| formula | space group | functional | result |
|---|---|---|---|
| hexagonal ScGa2 | P6/mmm, No. 191 | r2SCAN | (ρλ)_max (worst transport axis) 16.3 ×10⁻¹⁶ Ω m² |
| orthorhombic Sr2Rh3Ge5 | Ibam, No. 72 | r2SCAN | (ρλ)_max (worst transport axis) 33.2 ×10⁻¹⁶ Ω m² |
| Ba2GaGe | Amm2 | r2SCAN | (ρλ)_max (worst transport axis) 183 ×10⁻¹⁶ Ω m²; transport spin polarization 10 % |
| orthorhombic BaCuVTe3 | Cmcm, No. 63 | r2SCAN+rVV10 | (ρλ)_max (worst transport axis) 222 ×10⁻¹⁶ Ω m²; transport spin polarization 25 % |